{"compound": "Hf₅NiSn₃", "space_group": "P6₃/mcm", "method": "r²SCAN", "reflectance (450 nm) [%]": 48, "reflectance (550 nm) [%]": 47, "reflectance (633 nm) [%]": 46, "reflectance (650 nm) [%]": 46}
{"compound": "Ba3Gd4O9", "space_group": "R32", "method": "r²SCAN", "largest spin moment within a sphere [μB]": 6.83, "mean spin splitting in the top 1 eV of filled states [eV]": 0.010, "mean spin splitting in the bottom 1 eV of empty states [eV]": 0.004, "best other order less best altermagnet [meV per magnetic atom]": 0.2}
{"compound": "YSc₂Ru", "space_group": "Immm", "method": "r²SCAN", "resistivity times mean free path along worst axis [×10⁻¹⁶ Ω m²]": 23.8}
{"compound": "La2Ga3Ge2", "space_group": "C2/m", "method": "r²SCAN", "states at the Fermi level [per eV per atom]": 0.36}
{"compound": "Y₂Ga₃Sn₃", "space_group": "Pmmm", "method": "r²SCAN", "absorption of a small sphere in water (400 to 700 nm) [μm²/μm³]": 10, "absorption of a small sphere in water (700 to 1350 nm) [μm²/μm³]": 2.9}
{"compound": "BaLaAgTe2S", "space_group": "Cmcm", "method": "HSE", "calculated band gap [eV]": 1.6}
{"compound": "PbAlO(BO₃)", "space_group": "Pnma", "method": "r²SCAN", "electron density of states mass [m_e]": 2.6, "effective density of conduction states at 300 K [per cm³]": 1.1e+20, "distance to the next conduction band [eV]": 0.29, "hole mass [m_e]": 1.3, "hole density of states mass [m_e]": 1.4, "effective density of valence states at 300 K [per cm³]": 4.1e+19}
{"compound": "CaLa14Al", "space_group": "P4/mmm", "method": "r²SCAN", "remark": "metallic, and in good metals electrons carry most of the heat", "bulk over shear modulus": 1.48, "longitudinal sound speed [km/s]": 2.76, "transverse sound speed [km/s]": 1.65, "mean sound speed [km/s]": 1.82, "Debye temperature [K]": 164, "minimum lattice thermal conductivity [W/(m K)]": 0.31}
{"compound": "BaSrGe₃", "space_group": "Cmcm", "method": "r²SCAN", "volume [Å³/atom]": 29}
{"compound": "Li3PrPm2Te6", "space_group": "C2/m", "method": "r2SCAN+rVV10", "electron mass (at 2° from the normal to the ab plane) [m_e]": 0.43, "electron mass (across that direction) [m_e]": 0.36}
{"compound": "CsLiIn2I8", "space_group": "P-3", "method": "r2SCAN+rVV10", "electrons per atom (filled shells, Cs 5p)": 6.0, "band centre from the valence band top (filled shells, Cs 5p) [eV]": -7.34, "electrons per atom (filled shells, In 5s)": 1.0, "band centre from the valence band top (filled shells, In 5s) [eV]": -5.63, "electrons per atom (filled shells, In 5p)": 1.6, "electrons per atom (filled shells, I 5p)": 5.3}
{"compound": "Tl₂CaTa₂O₇", "space_group": "C2/m", "method": "r2SCAN+rVV10", "distance to the next valence band [eV]": 0.14}
{"compound": "Tl₂PmP₂S₇", "space_group": "C2/m", "method": "r2SCAN+rVV10", "electron density of states mass [m_e]": 1.8, "effective density of conduction states at 300 K [per cm³]": 6.3e+19, "distance to the next conduction band [eV]": 0.09, "hole mass [m_e]": 1.2, "hole density of states mass [m_e]": 2.4, "effective density of valence states at 300 K [per cm³]": 9.3e+19}
{"compound": "InAsSe₃", "space_group": "C2/m", "method": "r2SCAN+rVV10", "gap slope with pressure [meV/GPa]": 49.3, "calculated gap slope with log volume [eV]": -0.80, "calculated least direct gap slope with log volume [eV]": -0.80, "hydrostatic bulk modulus [GPa]": 16.3}
{"compound": "PdPtZn", "space_group": "Cmmm", "method": "r²SCAN", "permittivity at 633 nm (ε1)": -7.0, "permittivity at 633 nm (ε2)": 16}
{"compound": "Hf₂Pd₂InBi", "space_group": "I-42d", "method": "r2SCAN shifted to the HSE06 gap", "refractive index at long wavelengths": 4.48, "electronic permittivity": 20.1, "refractive index at 589 nm": 4.94, "birefringence at long wavelengths": 0.038, "birefringence at 589 nm": 0.390, "onset of direct absorption at 1 per μm [eV]": 0.97}
{"compound": "C₆H₅FeO₅S", "space_group": "C2/c", "method": "r2SCAN+rVV10", "nearest neighbours (H–C) [Å]": 1.08, "nearest neighbours (C–O) [Å]": 1.15, "nearest neighbours (Fe–C) [Å]": 1.76, "nearest neighbours (C–S) [Å]": 1.83}
{"compound": "SrThBr6", "space_group": "Pmma", "method": "r²SCAN", "r2SCAN gap without the coupling [eV]": 2.85}
{"compound": "CaTiSb₃", "space_group": "Pbcm", "system": "121Sb Mössbauer spectrum", "method": "r2SCAN+rVV10", "mean isomer shift against InSb [mm/s]": -0.37}
{"compound": "BiInRuO₆", "space_group": "P-31c", "method": "r²SCAN", "elastic constant (C11) [GPa]": 232, "elastic constant (C12) [GPa]": 101, "elastic constant (C13) [GPa]": 76.0, "elastic constant (C33) [GPa]": 118, "elastic constant (C44) [GPa]": 78.2, "elastic constant (C15) [GPa]": 10.0}
{"compound": "KZnP", "space_group": "P-6m2", "method": "r2SCAN+rVV10", "field gradient Vzz (K) [×10²¹ V/m²]": -2.11, "field gradient's asymmetry (K)": 0.00, "quadrupole coupling size (K) [MHz]": 3.08, "highest NQR line (K) [MHz]": 1.54, "field gradient Vzz (Zn) [×10²¹ V/m²]": 14.4, "field gradient's asymmetry (Zn)": 0.00}
{"compound": "TiNi₅Ge", "space_group": "P4/mmm", "method": "r²SCAN", "plasma frequency [eV]": 2.60, "rms Fermi velocity [×10⁵ m/s]": 4.10, "resistivity times mean free path [×10⁻¹⁶ Ω m²]": 34.3, "lowest plasma frequency [eV]": 2.50, "highest plasma frequency [eV]": 2.65, "resistivity times mean free path along best axis [×10⁻¹⁶ Ω m²]": 34.1}
{"compound": "CsCu2Br3", "space_group": "Cmcm", "method": "r2SCAN+rVV10", "density [g/cm³]": 4.96}
{"compound": "KBiMnBr₆", "space_group": "P-31c", "method": "r2SCAN+U+rVV10", "nearest neighbours (Mn–Br) [Å]": 2.70, "nearest neighbours (Bi–Br) [Å]": 2.87, "nearest neighbours (K–Br) [Å]": 3.22}